DFT results

At the r²SCAN level, a (10-14)-oriented surface of rhombohedral KZrS2 in R-3m, no. 166 shows a surface energy per unit area of 0.3 J/m^2.